With SevenNet-0+D3(BJ) (machine-learned potential), we obtain for the (100) surface of SnGeO4 (P-421m) (6.9 Å film) a surface formation energy of 1.18 J/m2.
Calculations on the (001) As2HfNi4 surface (P42/mnm) (9.4 Å thick) with PET-OMat-S (machine-learned potential) yield a surface formation energy of 1.52 J/m2.
With DFT-PBE, we obtain for the (10-10) C2TaTi surface (R-3m) (5.4 Å thick) (remark: doubtful: it includes the strain energy of another functional's geometry) a surface formation energy of 3.92 J/m2.
With DFT-PBEsol, we obtain for the (001) rocksalt CTi surface (Fm-3m) (8.6 Å thick) a surface formation energy of 1.91 J/m2. Experiment gives CTi (Fm-3m) a mean surface energy of 1.19 J/m² (face).
With LDA (VWN), we obtain for the (0001) hexagonal O3Y2 surface (P-3m1) (11.6 Å thick) (remark: doubtful: it includes the strain energy of another functional's geometry) a surface formation energy of 1.12 J/m2. As measured, O3Y2 (cubic, Ia-3) has a mean surface energy of 1.66 J/m² (surface enthalpy).
With DFT-PBEsol, we obtain for the (010) Ge3SSeTe surface (Cm) (6.0 Å thick) (remark: doubtful: it includes the strain energy of another functional's geometry) a surface formation energy of 0.38 J/m2.
With EAM (force field), we obtain for the (100) surface of CoAl6 (I4/mmm) (7.0 Å film) a surface formation energy of 1.17 J/m2.
Calculations on the (110) zincblende GaN surface (8.0 Å thick) with DFT (LDA) (remark: doubtful: it includes the strain energy of another functional's geometry) yield a surface formation energy of 2.13 J/m2.
Calculations on the (010) ordered GaAs0.8Sb0.2 surface (Cm) (6.1 Å thick) with DFT-PBEsol yield a surface formation energy of 0.67 J/m2.
Calculations on the (11-20) CuPt-ordered InSb0.5As0.5 surface (9.1 Å thick) with DFT-PBE yield a surface formation energy of 0.35 J/m2.
With SevenNet-0 (machine-learned potential), we obtain for the (110) CsCl-type AlIr surface (8.5 Å thick) a surface formation energy of 1.75 J/m2.
Calculations on the (001) EuTe surface (Fm-3m) (12.7 Å thick) with DFT-PBEsol yield a surface formation energy of 0.41 J/m2.
Calculations on the (100) AgCuIn4 surface (I422) (6.8 Å thick) with SevenNet-0 (machine-learned potential) yield a surface formation energy of 0.39 J/m2.
Calculations on the (001) N3NbTi2 surface (I4/mmm) (19.2 Å thick) with DFT (r2SCAN) yield a surface formation energy of 1.53 J/m2.
Calculations on the (10-10) NiAs-type CrTe surface (7.1 Å thick) with DFT-PBE yield a surface formation energy of 0.39 J/m2.
With DFT-PBEsol, we obtain for the (010) CoCuSi2 surface (Pmc21) (11.3 Å thick) a surface formation energy of 1.92 J/m2.